Simulation summary

According to DFT (r2SCAN), Mg3ZnO4 (R-3m, no. 166) has a binding energy of a hydrogen-like donor of 45.7 meV, an orbital radius of a hydrogen-like donor of 12.6 Å and a static permittivity that screens a point charge of 12.4.
According to r2SCAN+rVV10, Na2HgSiTe4 (I-42m, no. 121) has a binding energy of a hydrogen-like donor of 11.1 meV, an orbital radius of a hydrogen-like donor of 35.3 Å and a static permittivity that screens a point charge of 18.3.
At the DFT (r2SCAN) level, AgZn2GaO4 (Pmn21, no. 31) shows a binding energy of a hydrogen-like donor of 33.4 meV, an orbital radius of a hydrogen-like donor of 22.3 Å and a static permittivity that screens a point charge of 9.6.
According to r2SCAN+rVV10, Ag2Ga2SeS3 (C2, no. 5) has a binding energy of a hydrogen-like donor of 26.2 meV, an orbital radius of a hydrogen-like donor of 29.3 Å and a static permittivity that screens a point charge of 9.4.
According to DFT (r2SCAN), Sr3Al2As4 (C2/c, no. 15) has a binding energy of a hydrogen-like donor of 55.3 meV, an orbital radius of a hydrogen-like donor of 8.5 Å and a static permittivity that screens a point charge of 15.4.
According to DFT (r2SCAN), BaGe7P10 (P1, no. 1) has a binding energy of a hydrogen-like donor of 28.2 meV, an orbital radius of a hydrogen-like donor of 15.8 Å and a static permittivity that screens a point charge of 15.7.
According to r2SCAN+rVV10, cubic BAs has a binding energy of a hydrogen-like donor of 51.8 meV, an orbital radius of a hydrogen-like donor of 14.5 Å and a static permittivity that screens a point charge of 9.4.
At the DFT (r2SCAN) level, gamma-Ca2GeO4 shows a binding energy of a hydrogen-like donor of 147.6 meV, an orbital radius of a hydrogen-like donor of 6.47 Å and a static permittivity that screens a point charge of 7.8.
At the DFT (r2SCAN) level, CdAl2GeN4 (Pmn21, no. 31) shows a binding energy of a hydrogen-like donor of 44.1 meV, an orbital radius of a hydrogen-like donor of 17.4 Å and a static permittivity that screens a point charge of 9.4.
At the DFT (r2SCAN) level, chalcopyrite CdSnP2 shows a binding energy of a hydrogen-like donor of 5.5 meV, an orbital radius of a hydrogen-like donor of 97.0 Å and a static permittivity that screens a point charge of 13.5.
According to DFT (r2SCAN), Ga2Si2O7 (P-1, no. 2) has a binding energy of a hydrogen-like donor of 121.7 meV, an orbital radius of a hydrogen-like donor of 7.7 Å and a static permittivity that screens a point charge of 7.9.
According to r2SCAN+rVV10, Mg3CdSe4 (P-43m) has a binding energy of a hydrogen-like donor of 54.9 meV, an orbital radius of a hydrogen-like donor of 18.1 Å and a static permittivity that screens a point charge of 7.3.